Computed values

compound	case	method	remark	oxygen K-edge photoabsorption cross section at peak 1 of 2 [Mb]	O K-edge XANES peak height (absolute cross section, 2nd of 2 peaks) [Mb]
InGaZnO₄ in a low-density amorphous state at 4.75 g/cm³	O atom (of a hydroxyl; neighbours In at 2.18 Å (which has 5 O), In at 2.26 Å (5 O), In at 2.28 Å (5 O); H at 0.999 Å; 1.0 Å from the defect) at interstitial H (charge +1; as a hydroxyl; nearest metals In at 2.5 Å, In at 2.5 Å, Zn at 2.6 Å, In at 2.7 Å and In at 2.7 Å), broadening width 1 eV, energies corrected to reproduce the experimental peak in ZnO	r2SCAN with a full core hole	not checked against measurements; a learned potential made the glass	0.81	1.23